First-principles data

Formula, Case, Theory, Remark, Result
reaction Al(iPr-amd)(C2H5)2* → Al(iPr-amd)(C2H5)* + C2H5* on Al/Cu-terminated η2-CuAl(001) (axes b < c < a), "iPr-amd: N,N'-diisopropylacetamidinate", harmonic transition-state theory on r²SCAN+rVV10//rev-vdW-DF2, "the same calculation in rev-vdW-DF2 missed its lab check on barriers; the barrier may be too low, as DFT didn't follow the whole path", "log10(k1/s⁻¹), forward step, T = 200 °C 13.0; log10(k1/s⁻¹), forward step, T = 300 °C 13.1; log10(k1/s⁻¹), forward step, T = 400 °C 13.1; log₁₀(k_−1/s⁻¹), reverse step, per site with θ = 1 for each reacting adsorbate, T = 300 °C 1.4; log10 of the fraction of gas-phase collisions with the surface that lead to reaction at 300 °C 0.0"
Me-amd_ads → CH₃NC(CH₃)NCH₂_ads + H_ads on Cu(111), "Me-amd: N,N'-dimethylacetamidinate", harmonic transition-state theory on r²SCAN+rVV10//rev-vdW-DF2, the same calculation in rev-vdW-DF2 missed its lab check on barriers, "log10(k1/s⁻¹), forward step, T = 200 °C 1.7; log10(k1/s⁻¹), forward step, T = 300 °C 3.6; log10(k1/s⁻¹), forward step, T = 400 °C 5.0; log₁₀(k_−1/s⁻¹), reverse step, per site with θ = 1 for each reacting adsorbate, T = 300 °C 6.9"
reaction Ru(PhEt)(chd)* + O* → Ru(chd)* + cyclo[C(CH2CH3)(O)CHCHCHCHCH]* on Ru(0001) precovered with 5.0 O per nm², "1.59 nm² cell, PhEt: ethylbenzene, chd: 1,3-cyclohexadiene", harmonic transition-state theory on r²SCAN+rVV10//rev-vdW-DF2, "the same calculation in rev-vdW-DF2 missed its lab check on clean surfaces' barriers; only an estimate, as no saddle converged; may be too fast, as any rise to the separated fragments isn't counted", "log10 of the site-normalized forward rate constant in s⁻¹ at unit coverages, 200 °C -12.5; log10 of the site-normalized forward rate constant in s⁻¹ at unit coverages, 300 °C -7.9; log10 of the site-normalized forward rate constant in s⁻¹ at unit coverages, 400 °C -4.6"
the reaction IrF6* → IrF5* + F* on Al/Ir-terminated IrAl(110) precovered with 15.6 Ir per nm², 1.02 nm² cell, harmonic transition-state theory on RPBE//rev-vdW-DF2, "DFT didn't follow the whole path; may be too fast, as any rise to the separated fragments isn't counted", "log10(k1/s⁻¹), forward step, T = 200 °C 2.4; log10(k1/s⁻¹), forward step, T = 300 °C 4.2; log10(k1/s⁻¹), forward step, T = 400 °C 5.4; log10 of the fraction of gas-phase collisions with the surface that lead to reaction at 300 °C -0.1"
the reaction Rh(acac)(cod)* + O* → Rh(acac)* + cyclo[CH(O)CH2CH2CHCHCH2CH2CH]* on Rh(211), "acac: acetylacetonate, cod: 1,5-cyclooctadiene", harmonic transition-state theory on r²SCAN+rVV10//rev-vdW-DF2, "the same calculation in rev-vdW-DF2 missed its lab check on barriers; the barrier may be far too high, as the path may not begin at the reactant's lowest pose; only an estimate, as no saddle converged; the slab's lower magnetic state isn't used", "log10 of the site-normalized forward rate constant in s⁻¹ at unit coverages, 200 °C -9.8; log10 of the site-normalized forward rate constant in s⁻¹ at unit coverages, 300 °C -5.7; log10 of the site-normalized forward rate constant in s⁻¹ at unit coverages, 400 °C -2.9; log₁₀(k_−1/s⁻¹), reverse step, per site with θ = 1 for each reacting adsorbate, T = 300 °C -3.6"
reaction Mo((CH3)3CN)2(N(CH3)2)2* → Mo((CH3)3CN)2(N(CH3)2)* + N(CH3)2* on Si-terminated tetragonal MoSi2(112) precovered with 1.8 (CH3)3CN per nm², 1.65 nm² cell, harmonic transition-state theory on rev-vdW-DF2, "this method missed its lab check on clean surfaces' barriers; the surface itself rearranges; the barrier may be far too high, as the path may not begin at the reactant's lowest pose; the layer rearranges into a higher form than its reference, and a lower one may exist; may be too fast, as any rise to the separated fragments isn't counted", "log10(k1/s⁻¹), forward step, T = 200 °C 2.8; log10(k1/s⁻¹), forward step, T = 300 °C 4.6; log10(k1/s⁻¹), forward step, T = 400 °C 5.8"
reaction Ni(CH3NC(CH3)NCH2)(Me-amd)* → Ni(Me-amd)* + CH3NC(CH3)NCH2* on Ni/Si-terminated NiSi(010) (axes b < a < c), "Me-amd: N,N'-dimethylacetamidinate", harmonic transition-state theory on r²SCAN+rVV10//rev-vdW-DF2, "the same calculation in rev-vdW-DF2 missed its lab check on barriers; the surface itself rearranges; the path may rise further; only an estimate, as no saddle converged", "log10(k1/s⁻¹), forward step, T = 200 °C 12.1; log10(k1/s⁻¹), forward step, T = 300 °C 12.1; log10(k1/s⁻¹), forward step, T = 400 °C 12.0; log₁₀(k_−1/s⁻¹), reverse step, per site with θ = 1 for each reacting adsorbate, T = 300 °C -0.3"
splitting of adsorbed SiI₂ into adsorbed SiI and one iodine adatom on the silicon-terminated (210) face of HfSi (axis lengths b < c < a), -, harmonic transition-state theory on r²SCAN+rVV10//rev-vdW-DF2, the same calculation in rev-vdW-DF2 missed its lab check on barriers, "log10(k1/s⁻¹), forward step, T = 200 °C 10.4; log10(k1/s⁻¹), forward step, T = 300 °C 10.8; log10(k1/s⁻¹), forward step, T = 400 °C 11.1; log₁₀(k_−1/s⁻¹), reverse step, per site with θ = 1 for each reacting adsorbate, T = 300 °C 10.4; log10 of the fraction of gas-phase collisions with the surface that lead to reaction at 300 °C 0.0"